Calculated properties

1. orthorhombic Cu2SiS3 (Cmc21, no. 36), Cu–Si antisite pair, charge: 0: r²SCAN formation energy of a pair of neighbouring anti-site defects 2.43 eV